{"formula": "BiSbTe₃", "sg": "Cm, monoclinic", "xc": "PBE+D3(BJ)", "V/N [Å^3/atom]": 31.7}
{"formula": "PbZrBr6", "case": "sheet, +3% biaxial strain in its plane", "xc": "rSCAN", "calculated band gap [eV]": 3.12}
{"formula": "Ge5SiP6", "case": "sheet, +4.8% biaxial strain in its plane", "xc": "DFT-PBEsol", "avg. NN distance rNN [angstrom]": 2.365, "thickness excluding van der Waals radii [angstrom]": 4.681, "minimum first-shell coordination distance d_min of P [angstrom]": 2.276, "maximum distance from P to its first-shell neighbors [angstrom]": 2.422}
{"formula": "Nb2WHfO8", "sg": "C2/m", "xc": "DFT-r2SCAN", "formation energy per atom [eV atom⁻¹]": -2.73}
{"formula": "CdSn₅O₆", "sg": "Cm, monoclinic", "xc": "DFT-PBE", "V/N [Å^3/atom]": 18.4}
{"formula": "GdPtSb", "sg": "F-43m", "xc": "CHGNet 0.3.0 (machine-learned potential)", "lowest Γ-point phonon frequency excluding acoustic modes (imaginary reported as negative) [cm^-1]": 84.92}
{"formula": "In₂Ga₂P₃Sb", "sg": "Cm, monoclinic", "xc": "PET-OMat-S (machine-learned potential)", "formation energy per atom [eV atom⁻¹]": -0.22}
{"formula": "LiVTe₂", "sg": "R3̄m, rhombohedral", "xc": "DFT-PBEsol", "net magnetic moment μ [Bohr magnetons per atom]": 0.51}